At the r²SCAN with the coupling to phonons level, Li₄ON₂ (Imm2, no. 44) shows an electronic specific heat coefficient γ calculated with r2SCAN of 1.54 mJ/(mol K²). According to r²SCAN, the (114) surface of LiAl3 (I4/mmm) has a surface energy per unit area of 0.9 J m⁻². At the r²SCAN level, Pb₂BiIn₃S₈(001) (C2/m, no. 12) shows an ionization energy of 4.6 eV. According to r²SCAN+rVV10, Tl₂MgTe₂(101̄4) (R3̄m, no. 166) (remark: perhaps lowered by a distortion) has a surface energy per unit area of 0.3 J m⁻². At the PBEsol level, MgTcRuB₂ (Pmc2₁, no. 26) shows a formation energy per atom of -0.3 eV/atom. At the HSE06 level, BiBeSiBO₆ (Pca2₁, no. 29) shows a theoretical band gap of 4.5 eV. At the HSE06, on the structure from r²SCAN level, LiNbO3-type zinc metatitanate (R3c, no. 161) shows an optical dielectric constant ε_∞ calculated with HSE06 of 4.97. According to r²SCAN, Reuss's bound at 300 K, alpha-manganese selenide (Fm3̄m, no. 225) has a r2SCAN Reuss-averaged bulk modulus at room temperature of 68.7 GPa. At the Boltzmann equation in r²SCAN+U, with Mg's mass set to 58.7 level, MgNiO₂ (R3̄m, no. 166) (temperature: 300, grain: 20, mass of: Mg, mass: 58.7) (remark: without scattering by spins) shows a Tr(κ_ph)/3 at room temperature from the phonon Boltzmann equation at the r2SCAN+U level, with one atomic species assigned a different mass of 25.50 W/mK, a lattice thermal conductivity along the most conductive direction at room temperature from the Boltzmann transport equation (r2SCAN+U, atomic mass of one element changed) of 26.14 W/mK, a minimum over directions of the lattice thermal conductivity κ_l at room temperature from r2SCAN+U Boltzmann transport with mass substitution on one element of 25.18 W/mK, a r²SCAN+U Boltzmann-transport phonon thermal conductivity anisotropy factor (maximum/minimum) at room temperature with one element's atomic mass altered of 1.04, an isotopically pure κ_lat at room temperature (orientational average, phonon BTE, r²SCAN+U, mass substitution on one element) of 26.59 W/mK and a κ_L along a at room temperature (r2SCAN+U BTE, one element's mass changed) of 25.18 W/mK. According to r²SCAN, Pt₆HfO₈(211) (Fm3̄m, no. 225) has a surface energy per unit area of 1.4 J m⁻². According to first-order quasi-harmonic phonons in HSE06 (with r²SCAN's k-mesh correction), ScRh(BO₃)₂ (R3̄, no. 148) has a HSE06 volume at room temperature including vibrational effects of 9.57 Å³ per atom, a proportion of the positive thermal expansion contribution cancelled by negative-Grüneisen phonons at room temperature in HSE06 of 1 %, an α_a(300 K) from HSE06 of 1.5 10⁻⁶/K, a thermal expansion coefficient along the b axis at room temperature (HSE06) of 1.5 10⁻⁶/K, a thermal expansion coefficient along the c axis at room temperature (HSE06) of 9.8 10⁻⁶/K and a lowest principal CTE at room temperature (HSE06) of 1.5 10⁻⁶/K. At the r²SCAN level, BiNb₃O₉(011) (Pc, no. 7) shows a surface energy per unit area of 0.8 J m⁻². At the r²SCAN level, ordered Mg₀.₅Zn₀.₅O (Cmmm, no. 65) shows a compression modulus of 126 GPa. According to r²SCAN+rVV10, LiCu₄B₁₀C₁₀N₁₀I₅ (P1, no. 1) (gap: HSE06, wavelength: 589, thickness: 500) has a theoretical Kane energy at the minimum direct band gap of 2.69 eV. At the r²SCAN level, MgZr3O (Cmcm) shows a density ρ of 5.63 g/cm³, an energy relative to competing phases of 85 meV/atom, a cohesive energy of 5.46 eV/atom and a Fermi-level density of states of 0.56 per eV per atom. At the isotropic Eliashberg theory in r²SCAN level, Hf₃Ti₂TaN₆ (Cm, no. 8) shows an isotropic Migdal–Eliashberg critical temperature of 12.1 K. At the r²SCAN level, La₂BiO₂ (Cmcm, no. 63) shows a formation energy per atom of -2.9 eV/atom. At the r²SCAN, without spin-orbit coupling level, BiSbS₃ (C2/m, no. 12) shows an electron band mass of 0.38 m₀. According to the Boltzmann equation for a metal (r²SCAN, scaled by Ziman's formula, with PBEsol's spin-orbit correction), Lu₂ScO₃ (Pmmn, no. 59) (spin-orbit: if heavy) has a r2SCAN Ziman electron-phonon resistivity at 77 K, SOC-corrected where applicable of 5.58 μΩ cm. At the r²SCAN level, SrCu₄Zn₂ (P2₁/c, no. 14) shows a compression modulus of 77 GPa. At the r²SCAN level, Ta₆Si₂O₁₁ (P3̄m1, no. 164) shows a shear modulus G of 127 GPa and a Young's modulus E of 323 GPa. At the PBEsol with the coupling to phonons level, AuSbTe (P3m1, no. 156) shows a Sommerfeld coefficient of 4.92 mJ/(mol K²). According to r²SCAN, the (101̄0) surface of Rb₂Mo₃O₉(SeO₃) (P31c, no. 159) has a surface energy per unit area of 0.3 J m⁻². At the optB86b-vdW level, AuGe₂ (Pbca, no. 61) shows a mean atomic volume of 20 Å³ per atom.